Calculated properties

Formula & System & Theory & Remark & Defect transition level (+1/0) above E$_{V}$ of Si$_{0.75}$Ge$_{0.25}$ [eV] \\
\hline
near-interface V_Ge in a SiO$_{2}$/Si$_{0.75}$Ge$_{0.25}$(001) stack (Si$_{0.75}$Ge$_{0.25}$ strained to the Si lattice) & in the Si$_{0.75}$Ge$_{0.25}$, 2.1 Å away from interface 1, site bonded to 1 germanium and 3 silicon atoms & r2SCAN meta-GGA & one site in one model; one charge is only metastable; the defect moves or rebonds away from this site; includes a wider rearrangement of the stack; the same calculation in HSE06 missed its lab check & -0.37 \\